Simulation summary

Crystal & Symmetry & Method & Result \\
\hline
VCr4CsSe8 & P-1 & r²SCAN & average Bader volume per Cs atom 34.4 Å^3; average Bader volume per Cr atom 10.9 Å^3; average Bader volume per V atom 10.5 Å^3; average Bader volume per Se atom 28.3 Å^3 \\
NiHg2K2Br8 & C2/m & r2SCAN+U+rVV10 & average Bader volume per K atom 21.3 Å^3; average Bader volume per Hg atom 24.1 Å^3; average Bader volume per Ni atom 12.3 Å^3; average Bader volume per Br atom 35.2 Å^3 \\
CoNiKF6 & C2 & r2SCAN+U & average Bader volume per K atom 20.4 Å^3; average Bader volume per Ni atom 8.9 Å^3; average Bader volume per Co atom 7.3 Å^3; average Bader volume per F atom 15.4 Å^3 \\
SnCe3Cs3S8 & R-3m & r2SCAN+rVV10 & average Bader volume per Cs atom 37.4 Å^3; average Bader volume per Ce atom 20.2 Å^3; average Bader volume per Sn atom 17.2 Å^3; average Bader volume per S atom 33.5 Å^3 \\
Na3MnV3S8 & R-3m & r²SCAN & average Bader volume per Na atom 9.1 Å^3; average Bader volume per Mn atom 9.3 Å^3; average Bader volume per V atom 9.7 Å^3; average Bader volume per S atom 27.2 Å^3 \\
CaCuRhO4 & C2/c & r2SCAN+U & average Bader volume per Ca atom 11.4 Å^3; average Bader volume per Cu atom 10.5 Å^3; average Bader volume per Rh atom 11.2 Å^3; average Bader volume per O atom 12.2 Å^3 \\
KAuNpS3 & Cmcm & r2SCAN+rVV10 & average Bader volume per K atom 20.7 Å^3; average Bader volume per Au atom 22.5 Å^3; average Bader volume per Np atom 18.7 Å^3; average Bader volume per S atom 27.8 Å^3 \\
MoCeF6 & P312 & r2SCAN+U & average Bader volume per Ce atom 18.8 Å^3; average Bader volume per Mo atom 12.9 Å^3; average Bader volume per F atom 16.5 Å^3 \\
PtCs3O2 & Pnnm & r2SCAN+rVV10 & average Bader volume per Cs atom 34.7 Å^3; average Bader volume per Pt atom 33.1 Å^3; average Bader volume per O atom 15.9 Å^3 \\
Pd2FeSe6 & C2/m & r2SCAN+rVV10 & average Bader volume per Fe atom 10.3 Å^3; average Bader volume per Pd atom 15.3 Å^3; average Bader volume per Se atom 25.2 Å^3 \\
CdYb2Se4 & Fd-3m & r2SCAN+rVV10 & average Bader volume per Yb atom 15.2 Å^3; average Bader volume per Cd atom 22.3 Å^3; average Bader volume per Se atom 35.2 Å^3 \\
AuMnBr4 & P-1 & r2SCAN+U+rVV10 & average Bader volume per Mn atom 12.1 Å^3; average Bader volume per Au atom 22.2 Å^3; average Bader volume per Br atom 33.4 Å^3 \\
Zn16CoLa2 & R3m & r²SCAN & average Bader volume per La atom 22.2 Å^3; average Bader volume per Co atom 14.5 Å^3; average Bader volume per Zn atom 15.5 Å^3 \\
Ni3Mn2VP6O24 & P1 & r2SCAN+U & average Bader volume per Ni atom 8.4 Å^3; average Bader volume per Mn atom 9.2 Å^3; average Bader volume per V atom 6.4 Å^3; average Bader volume per P atom 2.9 Å^3; average Bader volume per O atom 14.7 Å^3 \\
NpCuSr2S5 & Cmc21 & r²SCAN & average Bader volume per Sr atom 18.8 Å^3; average Bader volume per Cu atom 13.1 Å^3; average Bader volume per Np atom 18.4 Å^3; average Bader volume per S atom 28.5 Å^3 \\
YbAgCs2Cl6 & Fm-3m & r2SCAN+rVV10 & average Bader volume per Cs atom 37.5 Å^3; average Bader volume per Ag atom 18.0 Å^3; average Bader volume per Yb atom 13.6 Å^3; average Bader volume per Cl atom 30.9 Å^3 \\
Fe2PdO & Cm & r²SCAN & average Bader volume per Fe atom 10.9 Å^3; average Bader volume per Pd atom 19.3 Å^3; average Bader volume per O atom 10.8 Å^3 \\
Pu2N2F7 & Cmmm & r2SCAN+rVV10 & average Bader volume per Pu atom 17.2 Å^3; average Bader volume per N atom 17.5 Å^3; average Bader volume per F atom 16.1 Å^3 \\
UAuGe & P63/mmc & r²SCAN & average Bader volume per U atom 21.8 Å^3; average Bader volume per Au atom 23.9 Å^3; average Bader volume per Ge atom 20.7 Å^3 \\
Nb2VPd9 & P4/mmm & r²SCAN & average Bader volume per Nb atom 12.8 Å^3; average Bader volume per V atom 10.8 Å^3; average Bader volume per Pd atom 16.2 Å^3 \\
Rb5Co2O4 & P-1 & r²SCAN & average Bader volume per Rb atom 27.2 Å^3; average Bader volume per Co atom 21.2 Å^3; average Bader volume per O atom 18.3 Å^3 \\
RuMgAgF6 & P-31c & r²SCAN & average Bader volume per Ag atom 20.2 Å^3; average Bader volume per Mg atom 4.5 Å^3; average Bader volume per Ru atom 12.6 Å^3; average Bader volume per F atom 14.7 Å^3 \\
MoNaO2 & P2/c & r2SCAN+U & average Bader volume per Na atom 7.7 Å^3; average Bader volume per Mo atom 12.5 Å^3; average Bader volume per O atom 13.3 Å^3 \\
AuCeSiH & P-3m1 & r²SCAN & average Bader volume per Ce atom 20.1 Å^3; average Bader volume per Au atom 25.8 Å^3; average Bader volume per Si atom 15.1 Å^3; average Bader volume per H atom 6.8 Å^3 \\
Ga5Rh6Ni & Immm & r²SCAN & average Bader volume per Ni atom 10.6 Å^3; average Bader volume per Rh atom 16.0 Å^3; average Bader volume per Ga atom 10.7 Å^3 \\
Pt4IrNi7 & P-3m1 & r²SCAN & average Bader volume per Ni atom 10.8 Å^3; average Bader volume per Ir atom 15.2 Å^3; average Bader volume per Pt atom 15.8 Å^3 \\
AuPd14Ni & Amm2 & r²SCAN & average Bader volume per Ni atom 11.3 Å^3; average Bader volume per Pd atom 15.1 Å^3; average Bader volume per Au atom 17.1 Å^3 \\
NiCeBaSe4 & P21/m & r2SCAN+rVV10 & average Bader volume per Ba atom 26.5 Å^3; average Bader volume per Ce atom 20.1 Å^3; average Bader volume per Ni atom 13.2 Å^3; average Bader volume per Se atom 30.6 Å^3 \\
LaCeAg2Sb4 & P4mm & r2SCAN+rVV10 & average Bader volume per La atom 22.8 Å^3; average Bader volume per Ce atom 21.7 Å^3; average Bader volume per Ag atom 20.2 Å^3; average Bader volume per Sb atom 30.5 Å^3 \\
Eu2CsF7 & C2/m & r²SCAN & average Bader volume per Cs atom 36.1 Å^3; average Bader volume per Eu atom 14.8 Å^3; average Bader volume per F atom 16.7 Å^3 \\
CoFeSi & P-3m1 & r²SCAN & average Bader volume per Fe atom 10.1 Å^3; average Bader volume per Co atom 10.9 Å^3; average Bader volume per Si atom 11.0 Å^3 \\
Pt6Pd2Ni & C2/m & r²SCAN & average Bader volume per Ni atom 9.8 Å^3; average Bader volume per Pd atom 14.0 Å^3; average Bader volume per Pt atom 15.9 Å^3 \\